DFT results

At the r2SCAN level, the (100) surface of Sc2Pt2In (P4/mbm) (11.3 Å film) shows a mean nearest-neighbour distance of 2.730 Å, a vertical distance between the film's topmost and bottommost nuclei of 9.703 Å and a shortest interatomic distance d_min of 2.656 Å.
According to r2SCAN, Mg2Ge2PSb3 (C2, no. 5) (remark: doubtful) has an average electron effective mass of 0.11 m0.
According to HSE06, a substitutional cadmium impurity at the titanium site (CdTi) in Ruddlesden–Popper Sr3Ti2O7 (I4/mmm, no. 139) (1-in-8 replacement) has a calculated energy of the lowest unoccupied state relative to the highest occupied state of 0.000 eV.
At the r2SCAN level, a substitutional tellurium impurity at the copper site (TeCu) in stannite-type Cu2HgGeS4 (1-in-10 replacement) (remark: doubtful: the cells may differ in a second way, such as a distortion that only some of them made, so their differences needn't come from the stated change) shows an average nearest-neighbor distance at the 4-coordinate dopant site of 2.717 Å.